Calculated properties

We ran DFT (PBE) on CaCuO$_{2}$ (space group Cmcm) (with the lattice vectors of SrCuO$_{2}$) and found that its average DOS within approximately ±0.2 eV of the Fermi level is 0.182 states/eV per atom.